Computed values

DFT-PBEsol gives Mn6Al2GaSi3 (Immm) an average bond length from Ga to its 12 closest atoms of 2.567 Å.
DFT (r2SCAN) predicts that V3Zn6AlGa2 (C2/m) has an average bond length from Ga to its 12 closest atoms of 2.688 Å and an average bond length from Al to its 12 closest atoms of 2.684 Å.